First-principles data

At the r²SCAN+rVV10 with HSE06 band edges level, antisite tellurium on the zinc sublattice in monoclinic ordered Cd0.5Zn0.5Te (space group Cm) (2a position with (x, y, z) = (0.75, 0, 0.42)) shows a unpaired electrons (charge +2) of 0.00, a unpaired electrons (charge +1) of 1, a unpaired electrons (charge 0) of 0.00, a unpaired electrons (charge -1) of 1 and a unpaired electrons (charge -2) of 0.00.

According to r²SCAN with HSE06 band edges, Pt vacancy in DyPtSb (space group F-43m) (in the growth that favours it most) has a formation energy with Fermi level in mid gap of 0.48 eV.

At the HSE06 hybrid DFT level, the (011) face of double perovskite OsSm2LiO6 (top layer a half layer of Li, then O, from the bulk band edges) (remark: 4f levels left out) shows an ionization potential of 4.69 eV.

At the HSE06 hybrid DFT level, the (110) face of monoclinic C16H14CaN2O4 (space group C2/c) (top layer a half layer of H, then H, from the bulk band edges) shows an ionization potential of 5.88 eV.

At the r²SCAN with HSE06 band edges level, antisite phosphorus on the silicon sublattice in chalcopyrite zinc silicon diphosphide (space group I-42d) shows a zero phonon line (hole capture at charge 0) of 1.72 eV, a relaxation energy (hole capture at charge 0) of 0.22 eV, a mean phonon energy (hole capture at charge 0) of 38 meV, a lower bound on the Huang Rhys factor (hole capture at charge 0) of 5.9, a classical barrier to nonradiative capture (hole capture at charge 0) of 2.53 eV and an emission peak if radiative (hole capture at charge 0) of 1.50 eV.

At the r²SCAN with HSE06 band edges level, chlorine at the oxygen position in orthorhombic SbO5As (space group P2_12_12_1) (Wyckoff site 4a, (x, y, z) = (0.05, 0.5, 0.97), atomic chemical potentials minimizing the defect formation energy) shows a formation energy with Fermi level in mid gap of 1.27 eV.

According to r2SCAN meta-GGA, the (011) face of orthorhombic palladium monogermanide (top layer Ge, then Pd) has an outer atoms move out from slab middle (Ge) of -0.10 Å.

At the HSE06 hybrid DFT level, vanadium at the yttrium position in triclinic Y2SrSi3O10 (space group P-1) (2i Wyckoff site with reduced coordinates (0.34, 0.24, 0.69)) shows a transition level above valence band (+2/+1) of 0.70 eV, a transition level below conduction band (+2/+1) of 6.12 eV, a transition level above valence band (+1/0) of 2.05 eV, a transition level below conduction band (+1/0) of 4.77 eV, a transition level above valence band (0/-1) of 4.34 eV and a transition level below conduction band (0/-1) of 2.47 eV.

At the r²SCAN with HSE06 band edges level, sulfur at the fluorine position in rhombohedral lithium hexafluoroarsenate(V) (space group R-3) (at the allowed chemical potentials that minimize its formation energy) (remark: further charges may be stable) shows a formation energy with Fermi level at valence band top (charge +3) of -6.44 eV, a formation energy with Fermi level at valence band top (charge +2) of -3.93 eV, a formation energy with Fermi level at valence band top (charge +1) of -1.07 eV, a formation energy with Fermi level at valence band top (charge 0) of 2.62 eV and a formation energy with Fermi level at valence band top (charge -1) of 8.69 eV.

According to r2SCAN meta-GGA, the (111) face of cubic nickel gallium oxide (Ni2GaO4) (space group Fd-3m) (top layer Ni, then Ga and, on the other side, top layer Ga, then 4 O) has a mean surface energy of 1.96 J/m² and a mean tensile surface stress averaged over directions of -1.3 N/m.

At the r2SCAN meta-GGA level, the (010) face of orthorhombic intermetallic MnNi5 (space group Cmmm) (top layer 2 Ni, then MnNi) shows a moment within spheres of topmost atoms (Ni) of 0.89 μB and a moment within spheres of topmost atoms (Mn) of 3.51 μB.

At the r²SCAN with HSE06 band edges level, selenium at the phosphorus position in monoclinic magnesium tetraphosphide (space group P2_1/c) (4e Wyckoff site, (x, y, z) = (0.25, 0.21, 0.75)) shows a unpaired electrons (charge +1) of 0.00 and a unpaired electrons (charge 0) of 1.